Crystal & Symmetry & Case & Method & Remark & Result & measured \\
\hline
monoclinic GaAu$_{3}$Ag$_{2}$ & #15 & - & r²SCAN & - & volume 17.3 Å³ per atom & - \\
orthorhombic CoZr$_{4}$N$_{2}$ & #63 & - & a learned potential, quasi-harmonic to first order, on a structure that the potential relaxed and DFT didn't & - & thermal expansion along c at 300 K by a learned potential 5.5 10⁻⁶/K & - \\
Sc3AsS2 & C2/m & spin-orbit: if heavy & anisotropic Eliashberg theory in r2SCAN & - & superconducting temperature by anisotropic Eliashberg theory in r2SCAN, with any correction for spin-orbit coupling 0.8 K & - \\
tetragonal ZnCo$_{2}$Si & #123 & - & PBEsol & - & density 8.13 g/cm³; energy above competing phases -14 meV/atom; states at Fermi level 0.53 per eV per atom & - \\
tetragonal InCu$_{2}$BS$_{4}$ & #82 & - & r2SCAN's bands fitted to HSE06's (with spin-orbit coupling) & - & band gap of the bands used, in HSE06 with spin-orbit coupling 2.44 eV & - \\
GaAlN2 & P3m1 & - & HSE06 & - & lattice thermal conductivity along a at 300 K by the Boltzmann equation in HSE06 215.16 W/(m K); lattice thermal conductivity along b at 300 K by the Boltzmann equation in HSE06 215.16 W/(m K); lattice thermal conductivity along c at 300 K by the Boltzmann equation in HSE06 138.58 W/(m K); free path beyond which half of the heat is carried at 300 K by the Boltzmann equation in HSE06 536.5 nm; mean lattice thermal conductivity with one isotope of each element at 300 K by the Boltzmann equation in HSE06 203.19 W/(m K); share of the heat-carrying phonons' scattering that is by four-phonon collisions at 300 K by the Boltzmann equation in HSE06 2.6 % & - \\
tetragonal Ir$_{4}$TaMg$_{3}$ & #123 & - & r²SCAN & - & highest vibration at Γ, without the longitudinal shift 368 cm⁻¹; lowest optical vibration 104 cm⁻¹; root-mean-square frequency of the vibrations 226 cm⁻¹ & - \\
orthorhombic AlCdAsSe & #25 & - & HSE06, on the structure from r2SCAN+rVV10 & - & electronic permittivity in HSE06 7.30 & - \\
CsCl-type TlI & Pm-3m & - & PBE0 & - & theoretical band gap 3.04 eV & TlI (Cmcm): band gap 2.79 eV \\
tetragonal TiZr$_{3}$Ra$_{4}$O$_{12}$ & #123 & - & HSE06 & - & net magnetic moment 0.00 μB per atom & - \\
orthorhombic Ga$_{2}$Sr$_{3}$N$_{4}$ & #52 & wavelength: 355, thickness: 2000, diameter: 50, bias: 3, gap: HSE06, bands: semilocal, shift: 0.34 & HSE06, with r2SCAN's spin-orbit correction and a shift set by hand & with an input set by hand & theoretical band gap in the photodiode 3.10 eV & - \\
triclinic Mo$_{2}$Bi$_{3}$SbO$_{12}$ & #1 & - & r²SCAN & - & lattice thermal conductivity in its best direction at 300 K by the Boltzmann equation in r2SCAN 1.76 W/(m K) & - \\
monoclinic Ti$_{2}$Sc$_{2}$O$_{7}$ & #12 & - & r2SCAN+rVV10 & - & formation energy -3.60 eV per atom & - \\
MgAl2S4 & Pnma & - & r2SCAN+rVV10 & - & bulk modulus 74 GPa & - \\
tetragonal Ga$_{3}$SrGe & #107 & - & r2SCAN+rVV10 & - & density 5.79 g/cm³; energy above competing phases 41 meV/atom; cohesive energy 3.44 eV/atom; states at Fermi level 0.23 per eV per atom & - \\
cubic Al$_{2}$Ni$_{6}$B & #225 & - & PBEsol, Reuss's bound at 300 K & - & Reuss bulk modulus at 300 K by PBEsol 196.2 GPa & - \\